First-principles data

Q: What does r²SCAN give for hexagonal Mg6AuIn in P-6m2?
A: The N(EF) with SOC is 0.29 per eV per atom.